Computed values

1. AgTlBr2Cl2 (Cm, No. 8): HSE06+D3 volume 28.2 A^3/atom